Calculated properties

Calculations on an In atom (bonded to 6 O; to 5 O without the defect; 3.95 Å from the defect) at interstitial H (charge -1; as H on metal; nearest metals Ga at 1.6 Å, Zn at 2.3 Å, Zn at 2.5 Å, In at 3.1 Å and Ga at 3.1 Å) in InGaZnO4 (amorphous, quench rate = 270 K/ps) with r2SCAN (remark: such values missed their lab check, which had only other elements; a learned potential made the glass; usually not the lowest form at this charge) yield a ¹¹⁵In C_Q of -213 MHz and a quadrupolar asymmetry of 0.76.